First-principles data

CaLa2O2 (101) surface (I4/mmm), 12.0-Å-thick slab
functional: LDA
work function: 2.20 eV

HfV2Ga4 (I4/mmm), (101) surface, 16.0 Å film
functional: PBEsol
density of states N(E) averaged over approximately EF ± 0.2 eV: 0.602 states/eV per atom

Ba2Cu3Se2O2 (100) surface (I4/mmm), 8.0-Å-thick slab
functional: vdW-DF2
remark: doubtful
density of states N(E) averaged over approximately EF ± 0.2 eV: 0.240 states/eV per atom

AlB2-type HfB2 (P6/mmm), manganese-on-hafnium substitution, substituted fraction x = 1/8
functional: LDA
remark: doubtful
degree of spin polarisation around EF: 22.18 %

FePt2Au (11-20) surface (R-3m), 4.1-Å-thick slab
functional: PBEsol+DMFT
largest local d moment surviving at long times in the paramagnet: 2.946 Bohr magnetons
largest instantaneous d-shell magnetic moment: 3.058 Bohr magnetons

GdCrO4 (110) surface (I4_1/amd), 7.6-Å-thick slab
functional: HSE06
work function: 5.70 eV

Ta5Ru6Pt (C2/m), neutral Ru vacancy (next to 1 Pt, 5 Ru and 7 Ta), 24-atom cell
functional: MS0
density of states N(E) averaged over approximately EF ± 0.4 eV: 0.583 states/eV per atom

MgRhPdGa (F-43m), neutral rhodium vacancy, supercell of 32 atoms
functional: r2SCAN
density of states N(E) averaged over approximately EF ± 0.4 eV: 0.360 states/eV per atom

Ga4Se3Te3 (Cm), neutral selenium antisite on the tellurium site (site 2 of 3), 30-site supercell, all Δμ = 0 relative to the elemental phases
functional: r2SCAN
formation energy E_f: -0.46 eV

Ta2MoO6 (C2/m)
functional: PBEsol
remark: doubtful
V/N: 11.4 A^3/atom

GaAl5P2As4 (P3m1), neutral Al vacancy (site 2 of 5), 48-atom cell, from the pure elements
functional: HSE06
remark: doubtful: it includes the strain energy of another functional's geometry
formation energy E_f: 4.71 eV

Zr4GeC2S (P-6m2), (11-20) surface, 5.0 Å film
functional: r2SCAN
work function: 3.20 eV

Mn2Fe2Ni (Cm)
functional: MEAM (force field)
V/N: 11.9 A^3/atom

AgSi2Bi3 (Cc)
functional: r2SCAN
V/N: 31.8 A^3/atom

Si3GeC6 (Cm)
functional: r2SCAN
CBM effective mass: 0.35 m_0

Sr3Cr2O8 (C2)
functional: N12
computed largest energy gap near the Fermi level: 2.157 eV
computed HOMO-LUMO gap: 0.000 eV